HSE06 predicts that a defect pair of sulfur incorporated on the oxygen sublattice and tungsten incorporated on the hafnium sublattice (SO–WHf) in monoclinic hafnia (charge 0, spin 1, on the O site with 3 Hf at a mean 2.08 Å, about C1 symmetry, nucleus: Hf with 6 O at 2.03 to 2.34 Å and 1 S at 2.39 Å, 4.4 Å from the atom with the most spin) has a Voronoi spin population of the atom of 0.018 electrons, a s contribution to the site's PAW-sphere spin magnetisation of 0.001 electrons, a l = 1 component of the spin population in the atom's PAW sphere of 0.001 electrons and an atomic d spin population ρ_d (PAW sphere) of 0.013 electrons.
HSE06 gives the molybdenum interstitial (Mo_i) in 4H-silicon carbide in #186 (4H polytype, charge +3, spin 3/2, about C3v symmetry, nucleus: Si with 4 C at 1.87 to 1.88 Å, 3.97 Å from the atom with the most spin, mean of 3 alike) (remark: the ground state is unsure) a Voronoi spin population of the atom of 0.008 electrons, a s contribution to the site's PAW-sphere spin magnetisation of -0.002 electrons, a l = 1 component of the spin population in the atom's PAW sphere of -0.006 electrons and an atomic d spin population ρ_d (PAW sphere) of 0.007 electrons.
DD-PBE0 on HSE06 geometries gives a defect pair of lanthanum incorporated on the hafnium sublattice and magnesium incorporated on the hafnium sublattice (LaHf–MgHf) in HZO in #7 (polar orthorhombic phase, Hf and Zr in alternate (001) planes, charge 0, spin 1/2, about C1 symmetry, nucleus: Hf with 8 O at 2.04 to 2.58 Å, 2.58 Å from the atom with the most spin) (remark: a lower, rearranged state exists) a Voronoi spin population of the atom of -0.009 electrons.
r2SCAN on HSE06 geometries predicts that a defect pair of arsenic at a substitutional site and selenium at a substitutional site (AsSi–SeSi) in silicon (charge 0, spin 1/2, about C3v symmetry, nucleus: Si with 4 Si at 2.36 Å, 4.46 Å from the atom with the most spin, mean of 3 alike) (remark: probably depends on the cell's size) has a Voronoi spin population of the atom of 0.002 electrons.